Computed values

We ran r²SCAN+rVV10 on a freestanding ZrO2 membrane with (100) faces and 8 cation layers, derived from the tetragonal P42/nmc polymorph (indexed on a 3.6 × 3.6 × 5.2 Å cell, at -1.5% biaxial strain, bare) (remark: not checked against measurements; the film left that phase as it relaxed, and what it became depends on the search) and found that its mean QTAIM charge of the cations in cation plane 1 from the surface (top and bottom averaged) is 2.61 e, its mean QTAIM charge of the cations in cation plane 2 from the surface (top and bottom averaged) is 2.65 e, its mean QTAIM charge of the cations in cation plane 3 from the surface (top and bottom averaged) is 2.66 e and its mean QTAIM charge of the cations in cation plane 4 from the surface (top and bottom averaged) is 2.67 e.
We ran r²SCAN+rVV10 on a vacuum-separated HfO2 (111) slab containing 5 cation planes and constructed from the non-centrosymmetric orthorhombic structure (space group Pca2_1) (polar axis c, with 1 H2O taken up on each face per 45 Å² cell) (remark: not checked against measurements) and found that its average net cation charge from Bader analysis in cation layer 1, counted from the face with positive bound charge is 2.65 e, its average net cation charge from Bader analysis in cation layer 2, counted from the face with positive bound charge is 2.66 e, its average net cation charge from Bader analysis in cation layer 3, counted from the face with positive bound charge is 2.66 e, its average net cation charge from Bader analysis in cation layer 4, counted from the face with positive bound charge is 2.66 e and its average net cation charge from Bader analysis in cation layer 5, counted from the face with positive bound charge is 2.65 e.
When a free-standing (-101) film of 8 cation layers cut from monoclinic (P21/c) Hf0.5Zr0.5O2 (Hf and Zr in alternate planes, with 2 × (O replaced by 2 F) on each face per 35 Å² cell) is calculated with r²SCAN+rVV10 (remark: not checked against measurements), the mean QTAIM charge of the cations in cation plane 1 from the surface (top and bottom averaged) is 2.72 e, the mean QTAIM charge of the cations in cation plane 2 from the surface (top and bottom averaged) is 2.67 e, the mean QTAIM charge of the cations in cation plane 3 from the surface (top and bottom averaged) is 2.66 e and the mean QTAIM charge of the cations in cation plane 4 from the surface (top and bottom averaged) is 2.66 e.
When a free-standing (100) film of 6 cation layers cut from cubic (fluorite, Fm-3m) CeO2 (bare) is calculated with r²SCAN+rVV10 (remark: not checked against measurements), the mean QTAIM charge of the cations in cation plane 1 from the surface (top and bottom averaged) is 2.32 e, the mean QTAIM charge of the cations in cation plane 2 from the surface (top and bottom averaged) is 2.38 e and the mean QTAIM charge of the cations in cation plane 3 from the surface (top and bottom averaged) is 2.38 e.
When a free-standing (100) film of 5 cation layers cut from body-centred tetragonal (P42/mnm) ZnO (indexed on a 5.5 × 5.5 × 3.3 Å cell, bare) is calculated with r²SCAN+rVV10 (remark: not checked against measurements), the mean QTAIM charge of the cations in cation plane 1 from the surface (top and bottom averaged) is 1.25 e, the mean QTAIM charge of the cations in cation plane 2 from the surface (top and bottom averaged) is 1.26 e and the mean QTAIM charge of the cations in cation plane 3 from the surface (top and bottom averaged) is 1.27 e.